Calculated properties

Compound  Space group  System  Method  Remark  Result  experiment
BiSbSTe2  Pm  +2.25% biaxial strain in the (001) plane, other dimensions held  DFT-PBE  -  calculated E_g^dir 0.399 eV  -
tantala  Pbam  -  HSE06@PBE  -  calculated energy band gap 4.83 eV  Ta2O5 (phase not stated): band gap 3.9 eV
Al2InAs3  I-4m2  -  PBE0@PBE  -  calculated E_g^dir 2.407 eV  -
In3PAs2  Imm2  -  DFT (LDA)  -  a 4.222 Å; b-axis lattice constant 12.66 Å; unit cell dimension c 5.963 Å; D_calc 5.471 g cm⁻³; average nearest-neighbor distance 2.558 Å  -
BaSrTi2O6  P4mm  -  optB88-vdW  -  effective mass of electrons 0.61 m_0  -
Ba2ZrTiO6  P4/mmm  -  DFT-r2SCAN  -  directionally averaged hole effective mass (harmonic mean) 1.287 m_0  -
cesium lead tribromide  Amm2  -  GW (G0W0 from PBE)  -  calculated energy band gap 2.85 eV  -
PtVTe4  C2/m  -2.25% uniaxial strain along [001], other dimensions held  PBE+D3(BJ)  -  net spin moment 0.24 μB/atom  -
Al2In4As3Sb3  C2  -  r2SCAN+rVV10  doubtful: it includes the strain energy of another functional's geometry  E_form -0.31 eV per atom  -
SnZnLi2S4  I-42m  -0.75% uniaxial strain along [100]  DFT-r2SCAN  -  mean atomic volume 21.1 Å^3/atom  -
PbSi3C2Ge2  Cmm2  -  DFT-r2SCAN  -  density of states within about 0.2 eV of the Fermi energy 0.259 states/eV per atom  -
Al8P3As5  Cm  Cm order with 50% unlike pairs  PET-MAD-S 1.6 (machine-learned potential)  -  E_form -0.66 eV per atom  -